Computed values

KVSe2 (R3m) by LDA -> net magnetization 0.5 Bohr magnetons per atom
YCuOTe (Pmm2) by GGA-PBEsol -> density 6.041 g/cm³, average nearest-neighbour interatomic distance 2.264 angstrom, a 3.997 angstrom, unit cell dimension b 4.313 angstrom, c 4.721 angstrom, average nearest-neighbor distance at the 2-coordinate Y site 2.163 angstrom
antifluorite sodium oxide, [001]–[110] shear strain: +3% by GGA-PBEsol -> conduction-band effective mass 0.32 m₀
SbSBr (Pnma) by PBE+D3(BJ) -> maximum distance from Sb to its first-shell neighbors 2.942 angstrom
RbYS2 (R-3m) by GGA-PBEsol -> static k value 12
cadmium metagermanate (CdGeO3) (R-3c), biaxial ε∥ = +2%, (0001) plane by HSE06@PBE -> theoretical VBM–CBM gap 2.4 eV
Sr2SnRuO6 (P4/mmm) by GGA-PBE (remark: doubtful) -> V/N 13 Å3/atom
TaCoNi2Al2 (Amm2) by GGA-PBEsol -> density of states within about 0.2 eV of the Fermi energy 0.563 states/eV per atom